Task: estimate the r²SCAN result for the 119Sn Mössbauer spectrum of SnZnCu2Se3S (P1).
Answer: Sn isomer shift relative to CaSnO3 or SnO2 1.85 mm/s, quadrupole splitting ΔE_Q of Sn -0.14 mm/s, EFG tensor eigenvalue V_zz for Sn 1.69 ×10²¹ V/m² and electric field gradient asymmetry η at the tin nucleus 0.12

Q: What does r2SCAN+rVV10 give for the 119Sn Mössbauer spectrum of C14H22N2Sn (Cmcm)?
A: The Sn isomer shift relative to CaSnO3 or SnO2 is 2.91 mm/s, the quadrupole splitting ΔE_Q of Sn is 3.27 mm/s, the EFG tensor eigenvalue V_zz for Sn is -38.0 ×10²¹ V/m² and the electric field gradient asymmetry η at the tin nucleus is 0.48.